Simulation summary

At the GLLB-SC level, HfSnS4 [P-3m1] (at 1 GPa) shows a computed minimum direct band gap of 2.454 eV.

According to PBE0@PBE, zinc-blende Si0.5Ge0.5 [F-43m] (-0.75% equibiaxial strain in (001)) has a computed minimum direct band gap of 3.252 eV.

At the HSEsol level, ordered ZnS0.6Se0.4 [R3m] shows a computed minimum direct band gap of 2.501 eV.

At the PBE0@PBE level, Br2Cs4FH [Cmmm] (in the Cs4HFI2 lattice) shows a computed minimum direct band gap of 4.722 eV.

According to DFT (PBEsol), CdO3Zn2 [Cmc21] (+1% equibiaxial strain in (001)) has a computed minimum direct band gap of 0.200 eV.

According to DFT (PBEsol), rock-salt PbTe [Fm-3m] (ε_[001] = +1.2%, uniaxial) has a computed minimum direct band gap of 0.629 eV. In experiments on unstrained PbTe (rocksalt, Fm-3m), the smallest direct gap is 0.32 eV (300 K).

According to PBE+D3(BJ), AgCl6K2Lu [Fm-3m] (P = 2 GPa) has a computed minimum direct band gap of 4.082 eV.

According to LAK, BiSb3STe5 [R3m] has a computed minimum direct band gap of 0.253 eV.